Calculated properties

rev-vdW-DF2//r2SCAN+rVV10 run on a-Si₃N₄ with 4.3 NH₂/nm² and 4.3 NH/nm², reaction [CH3O3S]* + Hf(NMe2)4 → NMe2* + [CH3O3S]Hf(NMe2)3 (Hf(NMe2)4 = tetrakis(dimethylamido)hafnium) at a full inhibitor layer of methanesulfonic acid (bound by MeSO3H + NH2* → CH3SO3* + NH3; 3.4 per nm²), 1.16 nm² cell (remark: not checked against measurements; its edge-sharing tetrahedra may be unusually reactive; one patch of a glass that a learned potential made; the slab has a lower form) finished: reaction energy to the adsorbed products, relative to the separated reactants = -1.12 eV, E(separated products) − E(separated reactants) = -0.44 eV
r2SCAN+rVV10 run on Ta(NMe2)5 adsorbed on bare α-Al2O3(0001), coverage 0.73 per nm², intact (remark: partly dissociated, with a bond stretched by over 18%; at best metastable, as a reacted form is lower in r2SCAN+rVV10) finished: surface deformation energy = 1.34 eV, adsorbate contribution to the deformation energy = 2.73 eV, interaction energy between the deformed adsorbate and the deformed surface = -6.81 eV, nonlocal dispersion contribution to the adsorption energy = -1.02 eV